DFT results

CsNaInBi [R3m] by r²SCAN+D4 => mean atomic volume 42 Å^3/atom
Pb3CdBi [P2_1/m, No. 11] by PBEsol => mean atomic volume 29 Å^3/atom
BaLiBi [P6_3/mmc, No. 194] by QSGW => theoretical energy band gap 1.1 eV
Cu2HgSnSe2Te2 [P1], P1 order with 67% unlike pairs by r2SCAN => unit cell dimension a 6.026 Å, length of lattice vector b 6.015 Å, c lattice constant 7.394 Å, theoretical density 6.514 g cm⁻³, mean nearest-neighbor separation 2.514 Å
VNi7 [Fm-3m, No. 225] by PBEsol => E_form -0.1 eV/atom
MnPt7Si2 [I4/mmm, No. 139], -3% uniaxial strain along [001] by SOGGA => magnetic moment 0.4 μB/atom
magnesium metagermanate ilmenite, +0.5% uniaxial strain along [0001] by HSE06 => mean transverse normal strain -0.078 %
AlB6N7 [R3, No. 146] by PET-OMat-S (machine-learned potential) => softest optical mode frequency at q = 0 (negative if unstable) 195.8 1/cm
ZnAc2O4 [I4/mmm, No. 139], -1% biaxial strain in the (001) plane by PBEsol => mean atomic volume 14 Å^3/atom
MnRhCoAl [P42/mmc] by PBEsol => theoretical density 8.252 g cm⁻³, mean nearest-neighbor separation 2.516 Å
PdCo2Sn4 [C2/m, No. 12], -0.8% biaxial strain in the (100) plane by r2SCAN => longest Sn bond length in the first coordination shell 3.242 Å, lattice strain perpendicular to the (100) planes 0.738 %
MgTiRh4Zn2 [I-4m2, No. 119] by PBEsol => E_form -0.6 eV/atom